First-principles data

According to r2SCAN, Pd at the Σ7 (321)[-111] STGB of bcc Mo (solute swapped for a Mo atom 2.0 Å from the plane of the boundary, one per 0.93 nm² of boundary area) (remark: this method missed its lab check) has a segregation energy from a substitutional site in bulk Mo (negative if bound) of -0.68 eV.